Computed values

Formula, Symmetry, Theory, Mean Bader atomic volume of sodium [Å³], Mean Bader atomic volume of lead [Å³], Mean Bader atomic volume of plutonium [Å³], Mean Bader atomic volume of bromine [Å³]
NaPb₂PuBr₈, P1̄, r2SCAN+U, 10.1, 25.9, 21.8, 42.2